Task: estimate the SCC-DFTB+LJ (tight binding) result for a neutral H interstitial in graphite (C) (space group P63/mmc) (36-atom cell) (remark: doubtful).
Answer: net μ_spin per cell 0.000 μ_B and largest single-site spin moment (m_max) 0.000 μ_B